Compound & Space group & Theory & Result \\
\hline
CsBiCuF6 & P1 & r2SCAN & magnitude of m$_{s}$(Cu) with SOC 0.76 Bohr magnetons; net μ$_{spin}$ (SOC) 1.00 μB per formula unit \\
RuCa$_{2}$Tl$_{2}$O$_{6}$ & C2/m, No. 12 & r2SCAN & magnitude of m$_{s}$(Ru) with SOC 1.21 Bohr magnetons; net μ$_{spin}$ (SOC) 1.99 μB per formula unit \\